HfSSe [C2/m] / r²SCAN+rVV10 / lowest zone-center optical phonon frequency (negative if imaginary): 56.55 cm-1
CuAlTe₂ (copper aluminum telluride) [P3m1] / DFT-PBE / lowest zone-center optical phonon frequency (negative if imaginary): 31.23 cm-1
Ni₂PCl [P4̄m2], ε_biax = +3% in the (001) plane / MACE-MPA-0 (machine-learned potential) / lowest zone-center optical phonon frequency (negative if imaginary): 89.22 cm-1
Mo2Ru2CN3 [P3m1] / PET-OMAD-S (machine-learned potential) / lowest zone-center optical phonon frequency (negative if imaginary): -122.0 cm-1